Computed values

At the HSE06 on r²SCAN geometries level, an O atom (bonded to 3 Ga; 3.68 Å from the defect) (the higher in coupling of 2 such) at an O vacancy holding two H (charge 0; as two H on metals; the missing O was bonded to 3 Ga; nearest metals Ga at 1.9 Å, Ga at 2.2 Å, Ga at 2.6 Å, Ga at 2.7 Å and Ga at 2.9 Å) in a-Ga$_2$O$_3$ (remark: such values missed their lab check; a learned potential made the glass) shows a ¹⁷O quadrupole coupling constant (C_Q) of 7.24 MHz.
At the HSE06 + one-dimensional multiphonon theory level, Si on Al's site next to interstitial H in alpha-Al2O3 (space group R-3c) (net spin 1 μB at charge +1 and 0 μB at charge 0, in a metastable form at charge +1) (remark: one charge is never the lowest (negative U); other routes probably dominate; such values missed their lab check badly, and real capture can be far faster) shows an electron capture cross section by direct multiphonon emission at room temperature for the defect in charge state +1 of 1e-14 cm², an electron capture cross section by direct multiphonon emission at 150 K for the defect in charge state +1 of 1.8e-14 cm², an electron capture cross section by direct multiphonon emission at 450 K for the defect in charge state +1 of 8.7e-15 cm², a C$_n$ (300 K, direct multiphonon capture, defect charge q = +1 before capture) of 1.9e-07 cm³/s and a local Arrhenius activation energy of the electron-capture cross-section σ$_n$ at about 300 K, trap charge +1 before capture of -0.02 eV.
According to PBEsol ΔSCF on r²SCAN+rVV10 geometries, an N atom (in NH2; bonded to 2 H, and to 2 Pt of the surface) of the adsorbed product of the step NH3 → NH2* + H* (NH3 dissociates at a bond to H) on clean Pt(111) (surface coverage 0.94 nm⁻²) (remark: not checked against measurements; the program warned about the relaxation's electronic state; the product may have lower forms) has a N 1s BE shift from N with 3 bonded H neighbors in NH$_3$ vapor (WF of the adsorbate-free surface added) of -1.22 eV.
According to r²SCAN ΔSCF on r²SCAN+rVV10 geometries, a W atom (in Cl4W; bonded to 4 Cl, and to 2 O of the surface) of the adsorbed product of the step O-H* + WCl5 → O-WCl4* + HCl on OH-terminated m-HfO$_2$($\bar{1}$11) (terminal OH: 2.3 nm⁻², bridging OH: 2.3 nm⁻²) (surface coverage 0.76 nm⁻²) (remark: not checked against measurements; the product may have lower forms; about the mean of a spin-split line; less sure for a transition metal in a compound) has a W 4f7/2 binding energy shift relative to W bonded to 6 F in gas-phase WF$_6$ of -6.26 eV, an initial-state contribution to the W 4f7/2 core-level shift relative to W bonded to 6 F in gas-phase WF$_6$ of -4.12 eV and a final-state effect on the W 4f7/2 core-electron binding energy shift from W bonded to 6 F in gaseous WF$_6$ of -2.14 eV.